PdMgSi(100) slab (space group P21/c), MgSi-terminated, with Pd beneath
functional: r²SCAN
surface formation energy: 1.13 J/m²

PtNi3Si4(001) slab (space group P21/m), Si-terminated, with Ni beneath
functional: r²SCAN
surface formation energy: 1.73 J/m²

zircon-type VYO4(110) slab, terminated by 2 O, with YV beneath
functional: r²SCAN
surface formation energy: 0.91 J/m²

bixbyite In2O3 (space group Ia-3), (111) surface, ending in 3 O over 3 O and 3 O
functional: r²SCAN
surface formation energy: 1.01 J/m²

Pd6Ca2Ge(001) slab (space group C2/m), terminated by 3 Pd, with Ca beneath
functional: r²SCAN
surface formation energy: 1.02 J/m²

Cs2H2SiP4O14 (space group P-1), (10-1) surface, ending in H (out of HP) over O, Cs, O, P (out of HP) and O
functional: r²SCAN
surface formation energy: 0.18 J/m²

In2Rh3S2 shandite(10-11) slab, terminated by a half-occupied layer of RhIn, with S beneath
functional: r²SCAN
surface formation energy: 1.12 J/m²

TiNaRbO3(101) slab (space group C2/c), O-terminated, with RbNaTiO beneath
functional: r²SCAN
surface formation energy: 0.69 J/m²

MoScBiO6(10-12) slab (space group P-31c), terminated by 2 O, with O beneath
functional: r²SCAN
surface formation energy: 0.47 J/m²

GaBiF6(01-12) slab (space group R-3), F-terminated, with 2 F beneath
functional: r²SCAN
surface formation energy: 0.38 J/m²

AgBS2(110) slab (space group I-42d), S-terminated, with AgB beneath
functional: r²SCAN
surface formation energy: 0.21 J/m²

Ga4YLi(0001) slab (space group P-6m2), terminated by a half-occupied layer of Li, with Ga beneath
functional: r²SCAN
surface formation energy: 0.87 J/m²

InBiO2(0001) slab (space group P63/mmc), terminated by a half-occupied layer of Bi, with O beneath
functional: r²SCAN
surface formation energy: 1.08 J/m²

Ba2CaH6P4O16(010) slab (space group P21/c), H-terminated, with O, O, PO and H beneath
functional: r²SCAN
surface formation energy: 0.47 J/m²

SrGe2(001) slab (space group Pnma), Sr-terminated, with 2 Ge beneath
functional: r²SCAN
surface formation energy: 0.50 J/m²

L10 CoNi (space group P4/mmm), (100) surface, ending in half a plane of Co over Ni
functional: r²SCAN
surface formation energy: 2.66 J/m²

Rb2Cu2TiS4 (space group P42/mcm), (001) surface, ending in half a plane of Rb over 2 S
functional: r²SCAN
remark: The ionisation energy lies outside the usual range, so it may be wrong
surface formation energy: 0.35 J/m²

Sr5BaO6(10-1) slab (space group C2/m), Sr5BaO6-terminated, with Sr5BaO6 beneath
functional: r²SCAN
surface formation energy: 0.57 J/m²

L12 In3Sc(110) slab, terminated by a half-occupied layer of In, with ScIn beneath
functional: r²SCAN
surface formation energy: 0.76 J/m²

V2MnRu (space group P4/mmm), (100) surface, ending in half a plane of V over MnRu
functional: r²SCAN
surface formation energy: 2.68 J/m²

CaSi2B2O8 (space group Pnma), (001) surface, ending in Si2O2 over O
functional: r²SCAN
surface formation energy: 0.99 J/m²

Nb4MnS8(0001) slab (space group P63/mmc), terminated by a half-occupied layer of Mn, with 4 S beneath
functional: r²SCAN
surface formation energy: 0.48 J/m²

La3SrTe4(110) slab (space group Cmmm), terminated by a half-occupied layer of SrLa, with 2 Te beneath
functional: r2SCAN+rVV10
surface formation energy: 1.03 J/m²

CaLaTi2O6 (space group Pmn21), (010) surface, ending in 2 O over La
functional: r²SCAN
surface formation energy: 1.37 J/m²